Crystal, Space group, Method, Result
Fe4 Ni1 Ti5, P4/mmm, r2SCAN+rVV10, volume 12.7 Å^3/atom
Ga2 N3 P3 Sc4, P3m1, DFT-r2SCAN, effective mass of electrons 0.34 m_0